Q: What does PBEsol give for intergranular diffusion of Pb along the Σ5 (310)[001] symmetrical tilt boundary in fcc Rh (remark: the same calculation in r2SCAN missed its lab check; may depend on the cell's width)?
A: The Pb interstitial/interstitialcy migration energy, [1-30] direction is 1.58 eV.